Calculated properties

Sc6Rh8Pt8Si7 in Fm-3m / r²SCAN / formation energy: -1.10 eV/atom
NaMn2TlAs2 in P4/nmm / r²SCAN / formation energy: -0.49 eV/atom
Zr5CuIn3 in P6_3/mcm / r²SCAN / formation energy: -0.33 eV/atom
CoAlCr2O6 in R3 / GGA-PBE / formation energy: -1.97 eV/atom
LiTlHfSe3 in Cmcm / r²SCAN / formation energy: -1.26 eV/atom
ZrVP in Pnma / GGA-PBE / formation energy: -1.14 eV/atom
NdAgTe2 in P-3m1 / HSEsol / formation energy: -1.10 eV/atom
LaNiPO in P4/nmm / r²SCAN / formation energy: -2.13 eV/atom
cubic RbPbBr3 in Pm-3m / r2SCAN+rVV10 / formation energy: -1.37 eV/atom
Si4BiAs3 in P-3m1 / r2SCAN+rVV10 / formation energy: 0.02 eV/atom
Ba2LuBeO3(BO3) in Cm / r²SCAN / formation energy: -3.18 eV/atom
HfP2S6 in Fdd2 / r²SCAN / formation energy: -0.80 eV/atom